Calculated properties

a-SiO2 with 2.1 OSiMe3/nm² and 2.1 OH/nm², etch step (*O)3Si(OH) + HF(g) + H2O(g) → (*O)2SiF(OH) + *OH + H2O(g) (HF breaking the Si-O back bond, with H2O as the proton's relay), four-coordinate Si site, Si-O = 1.60/1.61/1.62/1.65 Å in the initial state, 1.61 Å bond dissociates, 1.45 nm² periodic cell; rev-vdW-DF2//r2SCAN+rVV10 (remark: r2SCAN+rVV10 missed its lab check on barriers; a higher saddle may lie on the way; a lower path may exist; one patch of a glass that a learned potential made; one site of one small amorphous model); energy barrier from the adsorbed reactants to the transition state: 1.53 eV; saddle-point energy relative to the separated-reactant asymptote: 0.41 eV